Computed values

Formula & Space group & Case & Theory & Remark & Result \\
\hline
rhombohedral CdSnAsP & R3m & negative charge carriers (e⁻) & HSE06 + SOC & - & thermoelectric power (TEP) at room temperature with doping of 1e+18 per cubic centimetre -51 μV K⁻¹; thermoelectric power (TEP) at room temperature with doping of 1e+19 per cubic centimetre -129 μV K⁻¹; thermoelectric power (TEP) at room temperature with doping of 1e+20 per cubic centimetre -26 μV K⁻¹ \\
monoclinic NaYMgWO$_6$ & P2$_1$ & holes & r²SCAN + SOC & The holes are so heavy that they may hop rather than move in bands, which the calculation assumes & thermoelectric power (TEP) at room temperature with doping of 1e+18 per cubic centimetre 770 μV K⁻¹; thermoelectric power (TEP) at room temperature with doping of 1e+19 per cubic centimetre 571 μV K⁻¹; thermoelectric power (TEP) at room temperature with doping of 1e+20 per cubic centimetre 374 μV K⁻¹; thermoelectric power (TEP) at room temperature with doping of 1e+21 per cubic centimetre 184 μV K⁻¹ \\
InGaAsP & R3m & holes & r²SCAN + SOC & The undoped crystal's own electrons and holes change the coefficient by 10 μV/K or more up to 10¹⁸ per cm³ at 600 K and up to 10¹⁹ at 900 K, and the second set's often at heavier doping and lower temperature too. Those values, of which some even have their sign reversed, hang on the gap, and on giving electrons and holes the same relaxation time. r2SCAN usually makes a gap too narrow. HSE06 gives these bands a gap of 0.61 eV & thermoelectric power (TEP) at room temperature with doping of 1e+18 per cubic centimetre 347 μV K⁻¹; thermoelectric power (TEP) at room temperature with doping of 1e+19 per cubic centimetre 182 μV K⁻¹; thermoelectric power (TEP) at room temperature with doping of 1e+20 per cubic centimetre 92 μV K⁻¹; thermoelectric power (TEP) at room temperature with doping of 1e+21 per cubic centimetre 30 μV K⁻¹ \\
cubic cadmium indium sulfide & - & holes & HSE06 + SOC & - & thermoelectric power (TEP) at room temperature with doping of 1e+18 per cubic centimetre 728 μV K⁻¹; thermoelectric power (TEP) at room temperature with doping of 1e+19 per cubic centimetre 530 μV K⁻¹; thermoelectric power (TEP) at room temperature with doping of 1e+20 per cubic centimetre 332 μV K⁻¹; thermoelectric power (TEP) at room temperature with doping of 1e+21 per cubic centimetre 138 μV K⁻¹ \\
HoAsO4 & I41/amd & electrons & r²SCAN + SOC & - & thermoelectric power (TEP) at room temperature with doping of 1e+18 per cubic centimetre -392 μV K⁻¹; thermoelectric power (TEP) at room temperature with doping of 1e+19 per cubic centimetre -202 μV K⁻¹; thermoelectric power (TEP) at room temperature with doping of 1e+20 per cubic centimetre -64 μV K⁻¹ \\
rhombohedral LiHoS$_2$ & R$\bar{3}$m & negative charge carriers (e⁻) & HSE & - & thermoelectric power (TEP) at room temperature with doping of 1e+18 per cubic centimetre -508 μV K⁻¹; thermoelectric power (TEP) at room temperature with doping of 1e+19 per cubic centimetre -312 μV K⁻¹; thermoelectric power (TEP) at room temperature with doping of 1e+20 per cubic centimetre -134 μV K⁻¹; thermoelectric power (TEP) at room temperature with doping of 1e+21 per cubic centimetre -35 μV K⁻¹ \\
orthorhombic Al$_3$O$_3$N & Pnma & negative charge carriers (e⁻) & HSE06 + SOC & - & thermoelectric power (TEP) at room temperature with doping of 1e+18 per cubic centimetre -366 μV K⁻¹; thermoelectric power (TEP) at room temperature with doping of 1e+19 per cubic centimetre -179 μV K⁻¹; thermoelectric power (TEP) at room temperature with doping of 1e+20 per cubic centimetre -52 μV K⁻¹ \\
monoclinic BaSrTiSe$_4$ & P2$_1$/m & negative charge carriers (e⁻) & r²SCAN + SOC & - & thermoelectric power (TEP) at room temperature with doping of 1e+18 per cubic centimetre -600 μV K⁻¹; thermoelectric power (TEP) at room temperature with doping of 1e+19 per cubic centimetre -402 μV K⁻¹; thermoelectric power (TEP) at room temperature with doping of 1e+20 per cubic centimetre -206 μV K⁻¹; thermoelectric power (TEP) at room temperature with doping of 1e+21 per cubic centimetre -39 μV K⁻¹ \\
trigonal Ca$_4$V$_2$O$_9$ & P$\bar{3}$c1 & negative charge carriers (e⁻) & HSE06 + SOC & The electrons are so heavy that they may hop rather than move in bands, which the calculation assumes & thermoelectric power (TEP) at room temperature with doping of 1e+18 per cubic centimetre -790 μV K⁻¹; thermoelectric power (TEP) at room temperature with doping of 1e+19 per cubic centimetre -592 μV K⁻¹; thermoelectric power (TEP) at room temperature with doping of 1e+20 per cubic centimetre -393 μV K⁻¹; thermoelectric power (TEP) at room temperature with doping of 1e+21 per cubic centimetre -191 μV K⁻¹ \\
tetragonal ordered Mg$_{0.2}$Cd$_{0.8}$Te & I$\bar{4}$m2 & negative charge carriers (e⁻) & HSE06 + SOC & - & thermoelectric power (TEP) at room temperature with doping of 1e+18 per cubic centimetre -226 μV K⁻¹; thermoelectric power (TEP) at room temperature with doping of 1e+19 per cubic centimetre -78 μV K⁻¹; thermoelectric power (TEP) at room temperature with doping of 1e+20 per cubic centimetre -21 μV K⁻¹ \\
rhombohedral lithium hexafluoroarsenate & R$\bar{3}$ & holes & HSE06 + SOC & The holes are so heavy that they may hop rather than move in bands, which the calculation assumes & thermoelectric power (TEP) at room temperature with doping of 1e+18 per cubic centimetre 909 μV K⁻¹; thermoelectric power (TEP) at room temperature with doping of 1e+19 per cubic centimetre 710 μV K⁻¹; thermoelectric power (TEP) at room temperature with doping of 1e+20 per cubic centimetre 512 μV K⁻¹; thermoelectric power (TEP) at room temperature with doping of 1e+21 per cubic centimetre 312 μV K⁻¹ \\
half-Heusler titanium nickel tin & F$\bar{4}$3m & negative charge carriers (e⁻) & HSE06 + SOC & - & thermoelectric power (TEP) at room temperature with doping of 1e+18 per cubic centimetre -546 μV K⁻¹; thermoelectric power (TEP) at room temperature with doping of 1e+19 per cubic centimetre -349 μV K⁻¹; thermoelectric power (TEP) at room temperature with doping of 1e+20 per cubic centimetre -164 μV K⁻¹; thermoelectric power (TEP) at room temperature with doping of 1e+21 per cubic centimetre -46 μV K⁻¹ \\
PbZrO4 & I41md & electrons & HSE06 + SOC & - & thermoelectric power (TEP) at room temperature with doping of 1e+18 per cubic centimetre -341 μV K⁻¹; thermoelectric power (TEP) at room temperature with doping of 1e+19 per cubic centimetre -158 μV K⁻¹; thermoelectric power (TEP) at room temperature with doping of 1e+20 per cubic centimetre -44 μV K⁻¹ \\
SrMgF4 & Cmcm & holes & r²SCAN + SOC & The holes are so heavy that they may hop rather than move in bands, which the calculation assumes & thermoelectric power (TEP) at room temperature with doping of 1e+18 per cubic centimetre 807 μV K⁻¹; thermoelectric power (TEP) at room temperature with doping of 1e+19 per cubic centimetre 609 μV K⁻¹; thermoelectric power (TEP) at room temperature with doping of 1e+20 per cubic centimetre 410 μV K⁻¹; thermoelectric power (TEP) at room temperature with doping of 1e+21 per cubic centimetre 211 μV K⁻¹ \\
rhombohedral ZrTi$_2$Ni$_9$ & R$\bar{3}$m & negative charge carriers (e⁻) & HSE06 + SOC & - & thermoelectric power (TEP) at room temperature with doping of 1e+18 per cubic centimetre -5 μV K⁻¹; thermoelectric power (TEP) at room temperature with doping of 1e+19 per cubic centimetre -5 μV K⁻¹; thermoelectric power (TEP) at room temperature with doping of 1e+20 per cubic centimetre -5 μV K⁻¹; thermoelectric power (TEP) at room temperature with doping of 1e+21 per cubic centimetre -5 μV K⁻¹ \\
monoclinic BaPt$_2$S$_4$ & P2$_1$/m & holes & HSE06 + SOC & - & thermoelectric power (TEP) at room temperature with doping of 1e+18 per cubic centimetre 669 μV K⁻¹; thermoelectric power (TEP) at room temperature with doping of 1e+19 per cubic centimetre 470 μV K⁻¹; thermoelectric power (TEP) at room temperature with doping of 1e+20 per cubic centimetre 273 μV K⁻¹; thermoelectric power (TEP) at room temperature with doping of 1e+21 per cubic centimetre 88 μV K⁻¹ \\